Simulation summary

Crystal; Space group; Method; Remark; Result
ZnCdOS; Cc; HSE; -; "highest zone-centre vibration of the computed cell 478.2 cm⁻¹; energy of mixing from Cd2OS and Zn2OS in the I-42d structure -1.080 meV/atom"
ordered Sc₂Hf₀.₅Ti₀.₅In₃; I4/mmm; r²SCAN; doubtful: the cells may be in different spin or electronic states, so their differences needn't come from the stated change; "highest zone-centre vibration of the computed cell 248.2 cm⁻¹; energy of mixing from Sc2HfIn3 and Sc2TiIn3 in the P4/mmm structure -9.118 meV/atom"